{"formula": "Cd2Zn2S3Se", "sg": "P3m1", "case": "+3% (0001) biaxial strain, out-of-plane dimension fixed", "xc": "PET-OMAD-S (machine-learned potential)", "strain energy per atom [meV/atom]": 16.16, "mean in-plane stress (negative in compression) [GPa]": 3.562}
{"formula": "Sc4InN5", "sg": "R-3m", "case": "biaxially strained by -1% in the (0001) plane", "xc": "MACE-MPA-0 (machine-learned potential)", "strain energy per atom [meV/atom]": 3.435, "mean in-plane stress (negative in compression) [GPa]": -4.745}
{"formula": "ZnTe", "case": "+1.6% strain along [001], no Poisson relaxation", "xc": "RPBE", "strain energy per atom [meV/atom]": 1.336, "stress along the uniaxial loading direction (positive for tension) [GPa]": 0.901}
{"formula": "MoGeSi", "sg": "I4mm", "case": "+0.8% biaxial strain in the (001) plane", "xc": "RPBE", "strain energy per atom [meV/atom]": 2.077, "mean in-plane stress (negative in compression) [GPa]": 2.873}
{"formula": "rock-salt AgF", "sg": "Fm-3m", "case": "+1% biaxial strain in the (110) plane", "xc": "MACE-MPA-0 (machine-learned potential)", "strain energy per atom [meV/atom]": 0.002, "mean in-plane stress (negative in compression) [GPa]": 0.004}
{"formula": "Sn3Ge", "sg": "C2/c", "case": "biaxially strained by -2.4% in the (001) plane", "xc": "DFT-PBEsol", "remark": "doubtful", "strain energy per atom [meV/atom]": 8.557}
{"formula": "CdCl2", "sg": "R-3m", "case": "+2% biaxial strain in the (0001) plane, other dimensions held", "xc": "PBE+D3(BJ)", "strain energy per atom [meV/atom]": 4.496, "mean in-plane stress (negative in compression) [GPa]": 1.377}
{"formula": "LiCrRu2", "sg": "Fm-3m", "case": "biaxially strained by -0.5% in the (001) plane", "xc": "PET-MAD-S 1.6 (machine-learned potential)", "strain energy per atom [meV/atom]": 0.848, "mean in-plane stress (negative in compression) [GPa]": -2.162}
{"formula": "Hf2Ti3N5", "sg": "C2/m", "case": "-2.4% (001) biaxial strain, out-of-plane dimension fixed", "xc": "SevenNet-0 (machine-learned potential)", "strain energy per atom [meV/atom]": 26.19, "mean in-plane stress (negative in compression) [GPa]": -17.52}
{"formula": "SiGe", "sg": "Ama2", "case": "shear strain of +1.5% between the [001] and [010] directions", "xc": "GFN1-xTB (tight binding)", "strain energy per atom [meV/atom]": 0.788, "shearing stress [GPa]": 0.725}
{"formula": "MgCd2STe2", "sg": "Imm2", "case": "biaxially strained by +3% in the (100) plane", "xc": "PET-OMat-S (machine-learned potential)", "strain energy per atom [meV/atom]": 11.11, "mean in-plane stress (negative in compression) [GPa]": 1.859}
{"formula": "ZrTiO4", "sg": "I-4m2", "case": "uniaxially strained by -2.4% along [110]", "xc": "rigid-ion Morse (force field)", "strain energy per atom [meV/atom]": 4.568, "stress along the uniaxial loading direction (positive for tension) [GPa]": -4.668}
{"formula": "W3MoS8", "sg": "Pmm2", "case": "biaxially strained by -3.6% in the (010) plane", "xc": "CHGNet 0.3.0+D3(BJ) (machine-learned potential)", "strain energy per atom [meV/atom]": 32.92, "mean in-plane stress (negative in compression) [GPa]": -8.235}
{"formula": "alpha-GeS", "case": "uniaxially strained by -2% along [010]", "xc": "rev-vdW-DF2", "strain energy per atom [meV/atom]": 1.374, "stress along the uniaxial loading direction (positive for tension) [GPa]": -1.155}
{"formula": "H4NF", "sg": "P63mc", "case": "-1% biaxial strain in the (0001) plane", "xc": "DFT-r2SCAN", "strain energy per atom [meV/atom]": 0.198, "mean in-plane stress (negative in compression) [GPa]": -0.309}
{"formula": "InGaS3", "sg": "R3c", "case": "+3% (0001) biaxial strain, out-of-plane dimension fixed", "xc": "DFT-r2SCAN", "strain energy per atom [meV/atom]": 22.23, "mean in-plane stress (negative in compression) [GPa]": 5.379}